{"formula": "a-InGaZnO4 at a low density of 5.53 g/cm³", "case": "O atom (bonded to 1 In and 2 Ga; 3.46 Å from the defect) at an O vacancy (charge 0; the missing O was bonded to 2 In and 1 Ga; nearest metals In at 1.9 Å, In at 2.0 Å, Ga at 2.9 Å, Zn at 3.9 Å and Zn at 4.0 Å)", "xc": "HSE06 on r²SCAN geometries", "remark": "such values missed their lab check; a learned potential made the glass", "¹⁷O quadrupolar coupling constant C_Q [MHz]": 4.43}